When PbTaO4 (No. 2) is calculated with r²SCAN+rVV10, the formation energy per atom is -2.32 eV/atom.
When CsAsF6 (No. 166) is calculated with r²SCAN, the average volume per atom is 17.5 Å^3/atom.